Calculated properties

r²SCANh predicts that GdSiO in C2/m (+2% uniaxial strain along [11-20], other dimensions held) has a net magnetization of 0.0 μB per atom. AM05 predicts that Zn4Au2GeSi in P-6m2 (remark: doubtful) has a near-Fermi-level density of states (DOS, window half-width ≈ 0.2 eV) of 0.430 states/eV per atom. HISS gives Ga2In2STe3 in P3m1 (+3% biaxial strain in the (0001) plane) a theoretical band gap of 0.8 eV. r2SCAN predicts that Sr5Mg in R32 has a mean atomic volume of 50 Å³ per atom. PET-OMAD-S (machine-learned potential) predicts that PbMgP2O8 in C2/m (remark: without LO-TO splitting) has a highest phonon wavenumber at q = 0 (without LO–TO splitting) of 1193 cm^-1. PET-OMat-S (machine-learned potential) gives KRbLaSbSe4 in P2/m a mean atomic volume of 33 Å³ per atom. optB88-vdW predicts that Pd2KH in Fd-3m has a modulus of rigidity (Hill average) of 16.06 GPa, an E_VRH of 44.22 GPa, an elastic stiffness constant C11 of 78.73 GPa, an elastic stiffness constant C12 of 50.08 GPa and an elastic stiffness constant C44 of 17.34 GPa. PET-OMAD-S (machine-learned potential) gives NbTaK2O6 in R3m a modulus of rigidity (Hill average) of 54.27 GPa, an E_VRH of 144.2 GPa, an elastic stiffness constant C11 of 247.8 GPa, an elastic stiffness constant C12 of 103.5 GPa, an elastic stiffness constant C13 of 78.09 GPa and an elastic stiffness constant C33 of 247.5 GPa. mTASK gives SrCdH2O2F2 in Pm an electron effective mass of 0.59 m_0. HSE06 gives PtMn2Ge in P4/mmm a net magnetization of 2.1 μB per atom. HSEsol gives AuAg4Sn in C2/m a theoretical band gap of 0.0 eV. PBEsol gives Cu3Zn in Fm-3m a mean atomic volume of 12 Å³ per atom.